Computed values

| Compound | Space group | System | Method | Remark | Result |
|---|---|---|---|---|---|
| InV2 | Cmcm | - | r2SCAN+D3(BJ)-ATM | - | N(E) within ~0.2 eV of EF 0.911 states/eV per atom |
| GaAlCuLiSe4 | Aem2 | - | PBEsol+D3(BJ) | doubtful | hole effective mass (harmonic mean over directions) 0.607 m_e |
| Cd4HgSeTe4 | Cm | pressure: 4.5 GPa | PET-MAD-S 1.6 (machine-learned potential) | - | average volume per atom 31.0 Å3/atom |
| Ni7Mn | P-6m2 | - | r2SCAN meta-GGA | - | formation energy from the elements -0.06 eV atom⁻¹ |